Computed values

DFT-r2SCAN predicts that Zn on Hf's site in HfN (Fm-3m) (remark: not checked against measurements) has a solution energy (against bulk Zn and bulk Hf) of 3.16 eV.
RPBE//rev-vdW-DF2 predicts that iPr-amd adsorbed on Al-terminated θ-CuAl2(001) (iPr-amd: N,N'-diisopropylacetamidinate) (remark: the same calculation in rev-vdW-DF2 missed its lab check) has a formation energy (against CH4(g), NH3(g) and H2(g)) of 7.70 eV.
r2SCAN+rVV10 predicts that a short-circuited capacitor of tetragonal P4mm PbTiO3(001) with VN(001) electrodes (17 cation planes thick, ending in TiO2, rock-salt VN strained to fit the film, abrupt single-domain model, planes counted from the interface that the polarization points away from) (remark: not checked against measurements; the electrode is strained by up to 5.3%) has a density of states at the Fermi level in cation plane 7 of 0.023 per eV per cation, a density of states at the Fermi level in cation plane 8 of 0.00094 per eV per cation, a density of states at the Fermi level in cation plane 9 of 0.095 per eV per cation, a density of states at the Fermi level in cation plane 10 of 0.0024 per eV per cation, a density of states at the Fermi level in cation plane 11 of 0.25 per eV per cation and a density of states at the Fermi level in cation plane 12 of 0.0043 per eV per cation.
optB88-vdW//rev-vdW-DF2 gives the loss of one N atom from adsorbed MoN(CO) to the Mo(110) surface, leaving Mo(CO)* and N* (remark: the same calculation in rev-vdW-DF2 missed its lab check) an activation barrier from the adsorbed reactant of 0.64 eV.
harmonic transition-state theory on rev-vdW-DF2 gives the reaction SiCl2CH2CHCH2* → SiClCH2CHCH2* + Cl* on Si-terminated IrSi(011) (axes b < a < c) (remark: this method missed its lab check on barriers; no saddle was found on the path) a log10 of the forward rate constant in s⁻¹ (200 °C) of 13.0, a log10 of the forward rate constant in s⁻¹ (300 °C) of 13.1, a log10 of the forward rate constant in s⁻¹ (400 °C) of 13.1 and a log10 of the backward rate constant in s⁻¹ (300 °C, per site at unit coverages) of 8.2.
DFT (LDA) predicts that polar orthorhombic (Pca21) ZrO2 with Mg on 3.12% of the cation sites and compensating vacancies on 1.56% of the O sites ((111) film at 0% biaxial strain, one quasi-random Zr31MgO63 cell, uniform polarization reversal through the tetragonal structure) (remark: the same calculation in r2SCAN+rVV10 missed its lab check; real films switch at far lower fields) has an intrinsic coercive field from the path's steepest slope (forward) of 8.4 MV/cm and an intrinsic coercive field from the path's steepest slope (backward) of 7.2 MV/cm.
DFT-r2SCAN gives an O atom (bonded to 4 Ga; 3.41 Å from the defect) at an O vacancy (charge +2; the missing O was bonded to 3 Ga; nearest metals Ga at 1.7 Å, Ga at 2.0 Å, Ga at 2.0 Å, Ga at 3.0 Å and Ga at 3.5 Å) in amorphous Ga2O3 (remark: not checked against measurements; a learned potential made the glass; includes a lasting rearrangement of the glass; without the cell's charged background, about 0.2 eV higher per unit of positive charge; with the core hole its sign may differ) an initial-state O 1s binding-energy shift (relative to its element's mean in the defect-free film) of 0.18 eV and an initial-state O 1s binding-energy shift (relative to the same atom without the defect) of -0.12 eV.
DFT-r2SCAN gives F on O's site next to a vacancy of O in HfZrO4 (Pc) (an ordered alloy, in its lowest form at each charge) (remark: the supercell may bias an open shell's anisotropy; not checked against measurements) a lowest principal value of the elastic dipole (positive if it expands the crystal) (charge 0) of -3.8 eV, a middle principal value of the elastic dipole (positive if it expands the crystal) (charge 0) of 0.2 eV and a highest principal value of the elastic dipole (positive if it expands the crystal) (charge 0) of 4.0 eV.
DFT (LDA) gives charge-compensated Al/Ti co-doped polar orthorhombic ZrO2 (Pca2_1) with Al on 12.5% and Ti on 6.25% of cation sites and vacancies on 3.12% of O sites (fully relaxed at zero stress, one Zr26Al4Ti2O62 special quasirandom structure, uniform switching path that exchanges the polar and spacer layers) (remark: the same calculation in r2SCAN+rVV10 missed its lab check; real films switch at far lower fields) an intrinsic coercive field from the path's steepest slope (forward) of 6.4 MV/cm and an intrinsic coercive field from the path's steepest slope (backward) of 5.7 MV/cm.
rev-vdW-DF2 predicts that an antiparallel bilayer of HfS2 on GaS sliding from AbbA BaC to AbbA CbA stacking (atomic planes listed from the bottom, A/B/C for anions, layers strained to share one in-plane unit cell) (remark: not checked against measurements; sensitive to the choice of valence shells) has an interlayer binding energy (in AbbA CbA stacking) of 17.69 meV/Å², a sliding barrier (out of AbbA CbA stacking) of 21.86 meV per unit cell, a sliding barrier per area (out of AbbA CbA stacking) of 1.939 meV/Å², a sliding barrier (out of AbbA BaC stacking) of 6.61 meV per unit cell and a peak interlayer shear stress (out of AbbA CbA stacking) of 411 MPa.
r2SCAN-D4//ωB97X-D3(BJ) gives the product complex of the gas-phase ligand exchange MoF6 + AlCl3 → MoClF5 + AlCl2F (singlet) (remark: not checked against measurements) an enthalpy at 298 K relative to the separated reactants of -71.7 kJ/mol.
DFT (LDA) gives orthorhombic HfO2 (Pbcn, nonpolar) doped with 6.25 cation% Nb and 3.12 anion% N (fully relaxed, single Hf30Nb2O62N2 SQS) (remark: not checked against measurements) an energy relative to the polar Pca21 phase of 113.9 meV per formula unit.
PBEsol (partly with r2SCAN force constants) + T-matrix and Boltzmann transport predicts that the hydrogen interstitial in bixbyite indium oxide (Ia-3) ([defect] = 1×10²⁰ cm⁻³, q = +1, ignoring scattering from mobile carriers) (remark: the same calculation in r2SCAN missed its lab check on dopants that give free carriers; the defect's scattering is probably a little low) has a lattice thermal conductivity at 300 K (with only the defect's force-constant change, as if it had no mass) of 12.1 W/(m K).
PBE0-D3(BJ)//ωB97X-D3(BJ) gives the gas-phase dissociative electron attachment e⁻ + BMe2(OMe) → BMe2 + OCH3⁻ (remark: not checked against measurements) a thermochemical threshold energy at 0 K of 4.21 eV.
HSE06 on r2SCAN geometries predicts that an H atom (neighbours Zn at 1.61 Å (which has 3 O), Zn at 1.74 Å (4 O), Zn at 1.88 Å (4 O); nearest O at 2.17 and 2.47 Å) at interstitial H (charge 0; as H on metal; nearest metals Zn at 1.6 Å, Zn at 1.7 Å, Zn at 1.9 Å, Zn at 3.2 Å and Zn at 3.2 Å) in non-crystalline In–Ga–Zn oxide with [In]:[Ga]:[Zn] = 2:1:3 (remark: a learned potential made the glass; the structure isn't a minimum in HSE06; this form is never the stable one in HSE06) has an isotropic ¹H hyperfine coupling of 563 MHz, a principal ¹H hyperfine value (smallest in size) of 561 MHz, a principal ¹H hyperfine value (middle in size) of 562 MHz and a principal ¹H hyperfine value (largest in size) of 567 MHz.
scalar-relativistic r2SCAN predicts that a pair of neutral Si and Ca atoms in vacuum (for the lowest-energy unrestricted determinant found) has a net number of unpaired spins (0.15 Å apart) of 2, a net number of unpaired spins (0.2 Å apart) of 2, a net number of unpaired spins (0.25 Å apart) of 2, a net number of unpaired spins (0.3 Å apart) of 2, a net number of unpaired spins (0.35 Å apart) of 0.00 and a net number of unpaired spins (0.4 Å apart) of 0.00.